r2SCAN gives the In3Ga2Sb5(100) surface (I-4m2) (4.5 Å thick) a surface energy of 0.40 J/m2.
PBEsol predicts that the Sc5As4S(100) surface (I4/m) (8.5 Å thick) has a surface energy of 1.09 J/m2.